DFT results

1. clean monoclinic WO3(001), ordered monolayer of the carboxylic acid C12H24O2 (R-COOH → RCOO* + H*, R = undecyl, H* on a surface anion), molecular coverage 3.69 nm⁻², 2 per periodic cell: optB88-vdW on rev-vdW-DF2 geometries (remark: this kind of calculation missed its lab check; such changes were mostly too negative; protons moved, so the layer isn't quite the equation's product) change in work function on coating (the step in the vacuum level, with no band bending) -1.98 eV
2. bare Cu2O(111) surface, ordered monolayer of the carboxylic acid C7H5F9O2 (R-COOH → RCOO* + H*, R = 1H,1H,2H,2H-perfluorohexyl, H* on a surface anion), molecular coverage 2.15 nm⁻², 2 per periodic cell: optB88-vdW on rev-vdW-DF2 geometries (remark: this kind of calculation missed its lab check; such changes were mostly too negative; a non-stoichiometric surface may be more stable; protons moved, so the layer isn't quite the equation's product; includes a rearrangement of the surface) change in work function on coating (the step in the vacuum level, with no band bending) -0.43 eV
3. clean monoclinic HfO2(001), ordered monolayer of the thiol C12H23F3S (R-SH → RS* + H*, R = 12,12,12-trifluorododecyl, H* on a surface anion), molecular coverage 2.53 nm⁻², 2 per periodic cell: rev-vdW-DF2 (remark: this kind of calculation missed its lab check; such changes were mostly too negative; includes a rearrangement of the surface) change in work function on coating (the step in the vacuum level, with no band bending) -0.30 eV
4. bare Mo(110), ordered monolayer of the sulfonic acid C18H38O3S (R-SO3H → RSO3* + ½ H2, R = octadecyl), 3.58 molecules per nm², 1 per cell: BEEF-vdW on rev-vdW-DF2 geometries (remark: this kind of calculation missed its lab check; such changes were mostly too negative) change in work function on coating -2.54 eV
5. bare Co(0001), ordered monolayer of the carboxylic acid C5H10O2 (R-COOH → RCOO* + ½ H2, R = butyl), 5.44 molecules per nm², 2 per cell: r2SCAN+rVV10 on rev-vdW-DF2 geometries (remark: this kind of calculation missed its lab check; such changes were mostly too negative) change in work function on coating -1.60 eV
6. bare Cu(100) substrate, ordered monolayer of the phosphonic acid C12H27O3P (R-PO(OH)2 → RPO3H* + ½ H2, R = dodecyl), molecular coverage 4.51 nm⁻², 2 per periodic cell: optB88-vdW on rev-vdW-DF2 geometries (remark: this kind of calculation missed its lab check; such changes were mostly too negative; noisy by about 0.05 eV) change in work function on coating -0.79 eV
7. bare W(110), ordered monolayer of the amine C4H11N (R-NH2 → RNH2*, R = butyl), 4.04 molecules per nm², 2 per cell: r2SCAN+rVV10 on rev-vdW-DF2 geometries (remark: this kind of calculation missed its lab check; such changes were mostly too negative) change in work function on coating -2.87 eV
8. (101)-oriented α-cristobalite SiO2 with 4.9 × 10¹⁴ single ≡Si-OH groups per cm², ordered monolayer of the silanetriol C7H10O3Si (O-H* + R-Si(OH)3 → O-Si(OH)2R* + H2O, R = benzyl), molecular coverage 2.45 nm⁻², 1 per periodic cell: optB88-vdW on rev-vdW-DF2 geometries (remark: this kind of calculation missed its lab check; such changes were mostly too negative; the silanes aren't cross-linked) change in work function on coating (the step in the vacuum level, with no band bending) -1.14 eV
9. bare Ru(0001) substrate, ordered monolayer of the alcohol C12H26O (R-OH → RO* + ½ H2, R = dodecyl), molecular coverage 3.97 nm⁻², 1 per periodic cell: optB88-vdW on rev-vdW-DF2 geometries (remark: this kind of calculation missed its lab check; such changes were mostly too negative; noisy by about 0.05 eV) change in work function on coating -2.00 eV
10. pristine α-Al2O3(0001), ordered monolayer of the carboxylic acid C7H6O2 (R-COOH → RCOO* + H*, R = phenyl, H* on a surface anion), molecular coverage 3.41 nm⁻², 2 per periodic cell: optB88-vdW on rev-vdW-DF2 geometries (remark: this kind of calculation missed its lab check; such changes were mostly too negative) change in work function on coating (the step in the vacuum level, with no band bending) -1.27 eV
11. bare anatase TiO2(101), ordered monolayer of the sulfonic acid C18H38O3S (R-SO3H → RSO3* + H*, R = octadecyl, H* on a surface anion), 5.17 molecules per nm², 2 per cell: r2SCAN+rVV10 on rev-vdW-DF2 geometries (remark: this kind of calculation missed its lab check; such changes were mostly too negative) change in work function on coating (the step in the vacuum level, with no band bending) -0.79 eV
12. bare TiN(100), ordered monolayer of the amine C12H27N (R-NH2 → RNH2*, R = dodecyl), 3.74 molecules per nm², 1 per cell: BEEF-vdW on rev-vdW-DF2 geometries (remark: this kind of calculation missed its lab check; such changes were mostly too negative) change in work function on coating -1.20 eV
13. bare Au(111) substrate, ordered monolayer of the alkyne C10H18 (R-C≡CH → RCC* + ½ H2, R = octyl), molecular coverage 4.58 nm⁻², 1 per periodic cell: BEEF-vdW on rev-vdW-DF2 geometries (remark: this kind of calculation missed its lab check; such changes were mostly too negative; without the herringbone reconstruction) change in work function on coating -2.01 eV